DFT results

Task: estimate the LAK on r²SCAN geometries result for a Ga atom (neighbours O at 1.82, 1.87 and 1.88 Å; nearest metal Zn at 2.92 Å; 1.76 Å from the defect) with the most spin in its sphere at an O vacancy (charge +1; the missing O was bonded to 3 In and 1 Ga; nearest metals Ga at 1.8 Å, In at 2.4 Å, In at 2.5 Å, In at 2.6 Å and Zn at 3.0 Å) in non-crystalline In–Ga–Zn oxide with [In]:[Ga]:[Zn] = 1:3:2 (remark: a learned potential made the glass; this form is never the stable one in HSE06).
Answer: net s spin on the atom (in its PAW sphere) 0.106 electrons, net p spin on the atom (in its PAW sphere) 0.102 electrons and net d spin on the atom (in its PAW sphere) 0.001 electrons

Q: What does rev-vdW-DF2 give for the band of the bend of GeH bonded to three Si (2 modes per cell) at the reacting site after the step SiH3CH3(g) → SiH2CH3* + H* (at neighbouring atoms of two dimers in one row (bare Ge and bare Ge)) on clean 2×1-reconstructed Si(001) surface (slab model with a cell area of 2.4 nm²) (remark: not checked against measurements; the product may have lower forms)?
A: The infrared intensity (per cell, field normal to the surface) is 0.0 km/mol.

Task: estimate the LAK on r²SCAN geometries result for an H atom (neighbours Zn at 1.72 Å (which has 3 O), Zn at 1.79 Å (3 O); nearest O at 2.58 and 2.65 Å) with the most spin in its sphere at interstitial H (charge 0; as H on metal; nearest metals Zn at 1.7 Å, Zn at 1.8 Å, Ga at 2.9 Å, In at 3.0 Å and Zn at 3.1 Å) in non-crystalline In–Ga–Zn oxide with [In]:[Ga]:[Zn] = 5:1:6 (remark: a learned potential made the glass; the structure isn't a minimum in HSE06; this form is never the stable one in HSE06).
Answer: isotropic ¹H hyperfine coupling 440 MHz, principal ¹H hyperfine value (smallest in size) 439 MHz, principal ¹H hyperfine value (middle in size) 441 MHz and principal ¹H hyperfine value (largest in size) 441 MHz

Task: estimate the rev-vdW-DF2 result for surface-bound SiH on the Ni-terminated (100) plane of delta-phase Ni2Si (unit-cell axes b < a < c) (periodic surface cell of 1.05 square nanometres) (remark: not checked against measurements; the surface itself rearranges; at best metastable in rev-vdW-DF2).
Answer: mean formation energy per adsorbate (17.2 per nm², against SiH4(g) and H2(g)) -0.15 eV

Task: estimate the PBE0-D3(BJ)//ωB97X-D3(BJ) result for electron-impact ion-pair formation from gas-phase ZrCl(OH)3 yielding ZrCl(OH)2⁺ and OH⁻ (remark: not checked against measurements).
Answer: thermochemical threshold energy at 0 K 10.51 eV

Task: estimate the RPBE-D3//r²SCAN+rVV10 result for HCl adsorbed on zinc-blende ZnS(110), with one H2S for each top Zn, a third of them split into SH and H (coverage 0.82 per nm², reacted: split into Cl (on Zn) and H (on S), 1 Cl-H bond opened) (remark: not checked against measurements; the surface is metastable, as it has a lower form; other products may be lower).
Answer: reactive adsorption energy from the gas (negative if exothermic) -0.46 eV

Q: What does LAK on r²SCAN geometries give for an H atom (neighbours Zn at 1.67 Å (which has 4 O), Zn at 1.72 Å (3 O); nearest O at 2.33 and 2.37 Å) at interstitial H (charge 0; as H on metal; nearest metals Zn at 1.7 Å, Zn at 1.7 Å, Zn at 2.5 Å, Zn at 2.9 Å and Zn at 3.0 Å) in amorphous In-Zn oxide (In:Zn = 1:5) (remark: a learned potential made the glass; the structure isn't a minimum in HSE06; this form is never the stable one in HSE06)?
A: The isotropic ¹H hyperfine coupling is 541 MHz, the principal ¹H hyperfine value (smallest in size) is 539 MHz, the principal ¹H hyperfine value (middle in size) is 541 MHz and the principal ¹H hyperfine value (largest in size) is 542 MHz.

Task: estimate the DFT (r2SCAN) result for the polar Pca2₁ phase of HfO2 with 6.25 cat.% Ce (ε = -3% (biaxial), (001) film, Hf30Ce2O64 SQS supercell, uniform P reversal, spacer and polar layers trading places) (remark: the same calculation in r2SCAN+rVV10 missed its lab check; real films switch at far lower fields).
Answer: intrinsic coercive field from the path's steepest slope (forward) 18.2 MV/cm and intrinsic coercive field from the path's steepest slope (backward) 18.2 MV/cm

Task: estimate the r²SCAN + Kubo-Greenwood on PBEsol geometries result for randomly placed N vacancies in HfN (hafnium(III) nitride) in Fm-3m (24% of N sites, equivalent to 12.0 per 100 total lattice sites, no thermal vibrations, isotropic average) (remark: not checked against measurements).
Answer: residual resistivity 139 μΩ cm and residual resistivity per defect concentration 12 μΩ cm per % of sites

Task: estimate the PBEsol ΔSCF on r²SCAN+rVV10 geometries result for a surface In atom (bonded to 3 O, and to C of the adsorbate; 0.6 Å below the adsorbate-free surface's top heavy atom) beside reacted AlMe3 (split into C2H6Al (on O and Zn) and CH3 (on In)) on bare amorphous InGaZnO4 (coverage 0.86 per nm²) (remark: its lab check passed, but had no case like this; one small patch, and a learned potential made the glass; its calibration, in a metal, may not carry over; other products may be lower).
Answer: core-level In 3d5/2 binding energy (from the vacuum level of the adsorbate-free surface, calibrated to one measured line) 449.99 eV

Q: What does transition-state theory on HSE06-D3(BJ)//r²SCAN+rVV10 give for the reaction SiH2Cl2 → SiH2Cl* + Cl* on bare Ge(100), with buckled dimers (p(2×2)) (1.28 nm² cell, gas at 10 Pa) (remark: r2SCAN+rVV10 missed its lab check on sticking probabilities; a lower path may exist)?
A: The Arrhenius activation energy of the reaction from the adsorbed state (250 °C) is 0.31 eV, the log10 of the rate constant of the reaction from the adsorbed state in s⁻¹ (250 °C) is 8.9, the log10 of the reverse rate constant in s⁻¹ (250 °C) is 0.4 and the log10 of the forward rate per site in s⁻¹, ignoring the reverse reaction (250 °C) is 2.7.

Task: estimate the r²SCAN+rVV10 result for the band of the rock of NH2 bonded to Si (the lower in wavenumber of 2 such; one mode per cell) at the reacting site after the step N-MoF5* + NH3 → N-MoF4(NH2)* + HF (earlier: MoF6 binds at N-H and loses F as HF; one surface proton had also moved) on β-Si3N4(0001) with 6.0 NH2 and 6.0 NH per nm² (1.5 nm² cell) (remark: not checked against measurements; the product may have lower forms; less sure, as it couples to atoms that were held).
Answer: infrared intensity (per cell, field normal to the surface) 0.0 km/mol

Q: What does r²SCAN molecular dynamics give for the recoil ejection of OH from the surface of hydroxylated α-Al2O3(0001), with 15.3 bridging OH per nm² (whole OH group kicked along the outward surface normal, 2 O–Al bonds to the surface, group's O atom 0.86 Å below the topmost atom, 1.37 nm² cell, 0 K) (remark: not checked against measurements; the fragment may still share charge with the slab where its flight was stopped; the threshold for a recoil of one of its atoms alone could be quite different)?
A: The threshold recoil energy is 8.49 eV and the ratio of the threshold recoil energy to the frozen-atom removal energy is 1.26.

Task: estimate the r²SCAN+rVV10 result for the band of the O-H stretch of weakly hydrogen-bonded OH bonded to Hf (the lower in wavenumber of 2 such; one mode per cell) at the reacting site after the step O-H* + HfI4 → O-HfI3* + HI on hydroxylated (-111) surface of monoclinic HfO2 with 2.3 terminal OH/nm² and 2.3 bridging OH/nm² (slab model with a cell area of 1.3 nm²) (remark: the product may have lower forms).
Answer: mean length of the stretching bonds 0.967 Å, Cartesian force constant between the bond's two atoms (along the bond) 46.5 eV/Å² and hydrogen-bond length from H to I 2.71 Å

Task: estimate the transition-state theory on r²SCAN+rVV10 result for bis(ethylcyclopentadienyl)ruthenium adsorbed on a full inhibitor layer of aniline (bound by aniline → C6H6N* + ½ H2; 2.6 per nm²), less one molecule per cell, on clean (110) surface of molybdenum (1.54 nm² periodic slab model) (remark: not checked against measurements; with estimated vibrations).
Answer: Arrhenius activation energy of molecular desorption (250 °C) 1.25 eV, log10 of the prefactor of molecular desorption in s⁻¹ (250 °C) 18.4, log10 of the rate constant of molecular desorption in s⁻¹ (150 °C) 3.5, log10 of the rate constant of molecular desorption in s⁻¹ (250 °C) 6.4 and log10 of the rate constant of molecular desorption in s⁻¹ (350 °C) 8.3

Task: estimate the CCSD(T)//ωB97X-D3(BJ) result for the gas-phase ion-pair formation e⁻ + Si(NCO)2 → Si(NCO)⁺ + NCO⁻ + e⁻ (remark: not checked against measurements).
Answer: thermochemical threshold energy at 0 K 8.07 eV

Q: What does r²SCAN with half a core hole give for an O atom (of a hydroxyl; neighbours In at 2.16 Å (which has 5 O), In at 2.22 Å (6 O); H at 0.980 Å; 0.98 Å from the defect) at interstitial H (charge +1; as a hydroxyl; nearest metals Zn at 2.5 Å, In at 2.6 Å, In at 2.7 Å, In at 2.9 Å and In at 3.2 Å) in non-crystalline In–Ga–Zn oxide with [In]:[Ga]:[Zn] = 2:1:1 (remark: such values missed their lab check; a learned potential made the glass)?
A: The shift of the onset of the O K-edge absorption (relative to the same atom without the defect) is 1.94 eV and the shift of the centroid of the O K-edge absorption (relative to the same atom without the defect) is 1.32 eV.

Task: estimate the r²SCAN+rVV10 result for one Sr atom on a free-standing graphene monolayer with a divacancy and 4 substitutional O at its rim (saddle-point geometry for through-sheet diffusion) (remark: the spin state depends on the k-mesh; the highest hop lies on one face, not in the crossing).
Answer: Hirshfeld moment of Sr 0.06 μB and net spin moment 1 μB

Q: What does r²SCAN+rVV10 give for the clean InP(110) surface after uptake of 2.7 F atoms/nm² (in-plane supercell area: 1.47 nm2) (remark: a rebuilt layer, which a real surface needn't reach; this method missed its lab check on level shifts)?
A: The shift of the vacuum level from the unmodified surface (against the potential deep in the slab) is -0.01 eV.

Task: estimate the TASK result for Cu2HfIn in Fm-3m (remark: not checked against measurements).
Answer: Fermi surface area summed over both spins 24.2 Å⁻², mean Fermi velocity 8.62 ×10⁵ m/s and density of states at the Fermi level 0.279 states/(eV atom)

Q: What does r²SCAN+rVV10 give for one NH3 molecule in carbon-doped oxide (SiCOH) with two CH3 for every three Si (amorphous Si27C18O45H54 model) (energetically preferred site in one glass model, centered 3.16 Å from the nearest atom of the unperturbed network, closest approach H–O at 2.34 Å) (remark: not checked against measurements; the glass is a bond-switching model)?
A: The solution energy (from the free gas, negative if bound) is -0.45 eV and the zero-point correction to the solution energy is 0.05 eV.

Task: estimate the HSE06 on r²SCAN geometries result for a Zn atom (bonded to 4 O at 1.94 to 2.03 Å) (the lower in coupling of 2 such) in amorphous In-Zn oxide (In:Zn = 1:3) (defect-free, quenched sample 1) (remark: such values missed their lab check; a learned potential made the glass).
Answer: quadrupole coupling C_Q of ⁶⁷Zn -16.2 MHz

Q: What does PBEsol + Boltzmann transport with a constant mean free path give for HfNi4As2 in P42/mnm (r2SCAN structure) (remark: the same calculation in r2SCAN missed its lab check)?
A: The ordinary weak-field Hall coefficient at 295 K (negative if electron-like) (field along a) is 0.823 ×10⁻¹⁰ m³/C, the ordinary weak-field Hall coefficient at 295 K (negative if electron-like) (field along c) is -0.583 ×10⁻¹⁰ m³/C and the ordinary weak-field Hall coefficient at 295 K (negative if electron-like) (averaged over directions) is 0.354 ×10⁻¹⁰ m³/C.

Q: What does r²SCAN+rVV10 give for the reaction PH3(g) → PH2* + H* (dissociative adsorption; PH2 goes to the Ga atom and H to the P atom) at two bonded surface atoms (bare Ga and bare P) on clean GaP(110) (1.25 nm² cell)?
A: The length of the new P-Ga bond in the product is 2.33 Å and the length of the new H-P bond in the product is 1.42 Å.

Task: estimate the transition-state theory on r²SCAN+rVV10 result for the reaction Si-H + HBr → Si-Br + H2 of one molecule with one Si-H bond in hydrogenated amorphous silicon carbonitride (SiCN:H) with 39% H (modelled as Si36N22C28H54) (at one 1.5 Å bond picked for a low transition state, with the attacked Si bonded to 1 H, 1 N and 2 C, and the leaving H to 1 Si) (remark: not checked against measurements; the glass is a bond-switching model; may be several orders of magnitude too high; the highest of 2 saddles; no tunnelling or back reaction).
Answer: log10 of the rate constant in s⁻¹ (once the molecule is beside the bond, 25 °C) 1.7 and log10 of the rate per bond in s⁻¹ (in equilibrium with the gas at 1 bar, 25 °C) 0.3

Q: What does r²SCAN+rVV10 give for ZrO2 (polar orthorhombic Pca2₁) doped with La on 6.25% of the cation sublattice and charge-balanced by vacancies on 1.56% of O sites ((111) thin film under -1% epitaxial strain, equal biaxial, one Zr30La2O63 SQS supercell, single-domain, Cartesian 1 along the longest lattice vector of the polar cell, 3 along +P with fluorite as the zero of polarization) (remark: not checked against measurements)?
A: The piezoelectric constant e33 is -1.84 C/m², the piezoelectric constant e31 is -1.37 C/m², the piezoelectric constant e32 is -1.93 C/m², the piezoelectric constant e15 is -0.29 C/m² and the piezoelectric constant e24 is 0.70 C/m².

Q: What does B3LYP-D4/C-PCM give for the second transition state in the aqueous cleavage of the Si-O bond of Si(OH)3-OPO(OH)2 (a cluster model of phosphosilicate glass) by acid hydrolysis with H3O⁺ (3 further explicit waters, etchant at 1 mol/L, associative path; at this point: H transfer)?
A: The Si-O distance (bond to the leaving group) is 1.808 Å and the magnitude of the imaginary frequency is 412 cm-1.

Task: estimate the DD-PBE0 result for the nitrogen-on-oxygen substitutional defect in amorphous indium-gallium-zinc oxide (In:Ga:Zn molar ratio of 1:1:4) (O site, d(O–Ga) = 1.84, 1.88 Å and d(O–Zn) = 2.02, 2.25 Å in the pristine structure) (remark: a learned potential made the glass; not checked against measurements, and a related check on crystals missed; one site in one model; includes a lasting rearrangement of the glass).
Answer: reaction energy of filling the O vacancy (negative if favourable) (from ½N2, charge 0 when empty and -1 when filled, Fermi level at the conduction band minimum) -0.30 eV and reaction energy of filling the O vacancy (negative if favourable) (from ½N2, charge +2 when empty and -1 when filled, Fermi level at the conduction band minimum) -1.31 eV

Task: estimate the rev-vdW-DF2 result for the reaction ScI3* → ScI2* + I* on Al/Sc-terminated Al3Sc(111) (remark: this method missed its lab check).
Answer: activation barrier from the adsorbed reactant 0.69 eV and energy of the transition state relative to the gas-phase reactant -2.90 eV

Task: estimate the rev-vdW-DF2 result for the band of the bend of GeH bonded to Ge and two Si (2 modes per cell) at the reacting site after the step Si-H* + Hf(NMe2)4 → Si-Hf(NMe2)3* + HNMe2 on Si0.5Ge0.5(100)-(2×1), with one H on each dimer atom (1.2 nm² cell) (remark: one random arrangement of the alloy; the product may have lower forms).
Answer: harmonic wavenumber (intensity-weighted mean) 529 cm-1

Q: What does transition-state theory on rev-vdW-DF2//r²SCAN+rVV10 give for the reaction C3H9Si* + H2 → C3H10Si + H* at a full inhibitor layer of (dimethylamino)trimethylsilane (bound by SiMe3(NMe2) → SiC3H9* + C2H6N*; 1.3 per nm²) on bare C54-TiSi2(001) slab (cell footprint 1.57 nm², gas pressure set to 10 Pa) (remark: r2SCAN+rVV10 missed its lab check on layers' densities and losses; a higher saddle may lie on the way; the slab has a lower form)?
A: The log10 of the net rate per site in s⁻¹, ignoring competing reactions (150 °C) is -0.3, the log10 of the net rate per site in s⁻¹, ignoring competing reactions (250 °C) is 0.3, the log10 of the net rate per site in s⁻¹, ignoring competing reactions (350 °C) is 0.6 and the log10 of the net rate per site in s⁻¹, ignoring competing reactions (450 °C) is 0.8.

Task: estimate the ωB97M-V/SMD//B3LYP-D4 result for transition state 2 of the ZrF3-OZr(OH)3 + HF2⁻ reaction in aqueous solution (Zr–O scission, cluster model of ZrO2) (3 further explicit waters, etchant at 1 mol/L, a path on which the metal first binds the new group; at this point: Zr-F forms and H transfer).
Answer: Zr-O Wiberg bond order (bond to the leaving group) 0.89, intrinsic atomic orbital charge on the central Zr 1.89 e, intrinsic atomic orbital charge on the leaving O -0.83 e and Zr-F Wiberg bond order (forming bond) 0.05